First-principles data

W replacing Hf near the interface of amorphous HfO2 on a single WSe2 layer, 2.7 Å into the amorphous HfO2 from interface 1, at a site bonded to 7 O by HSE06+D3(BJ) (remark: one site in one model; this method missed its lab check) -> one third of the trace of the 183W hyperfine tensor A, atom with the most spin, charge state +1 -99.0 MHz